Simulation summary

baddeleyite (zirconia), silicon replacing zirconium neighboring gallium replacing zirconium, most stable geometry for each charge state by HSE06 (remark: not checked against measurements) → lowest diagonal component of the elastic dipole tensor in its principal axes, for charge state -1 and a Fermi level at the valence band edge (positive if it swells the crystal) -15.3 eV, middle principal elastic dipole moment at charge -1, Fermi level at VBM (sign convention: positive expands the crystal) -4.3 eV, most positive principal value of the elastic dipole tensor for charge state -1, Fermi level pinned at the VBM (positive for an expansive defect) 5.6 eV
non-crystalline In–Ga–Zn oxide with [In]:[Ga]:[Zn] = 1:2:1, Ga atom (bonded to 4 O at 1.80 to 1.95 Å), quenched, defect-free, sample ID 7 by HSE06 on r2SCAN geometries (remark: such values missed their lab check; a learned potential made the glass) → NQCC C_Q for Ga-71 -21.2 MHz